Computed values

compound & space group & case & functional & remark & result \\
\hline
cubic Al₂In₆O₈Pt & Fm-3m, No. 225 & - & DFT (PBEsol) & - & Poisson's ratio (Hill average) 0.320; longitudinal speed of sound in a polycrystal 5.520 km/s; transverse speed of sound in a polycrystal 2.843 km/s; elastic Debye temperature 388.9 K \\
monoclinic NaNiO₂ & P2₁/c, No. 14 & (110) surface, 11.7 Å thick layer & r²SCAN+rVV10 & - & surface energy 1.54 J/m2 \\
Zn4Se3Te & Amm2 & neutral Zn vacancy (next to 3 Se and 1 Te), 32-atom cell & r²SCAN+D3(BJ) & doubtful: the moment doesn't fit the electron count, so bands are partly filled on this k-mesh & net spin moment of the cell 1.022 μB; largest spin moment on one atom 0.239 μB \\
tetragonal CGe₃Si₄ & P-4m2, No. 115 & neutral vacancy on the C sublattice, 64-atom supercell & DFT (r2SCAN) & - & density of states within about 0.4 eV of the Fermi level 0.128 states/eV per atom \\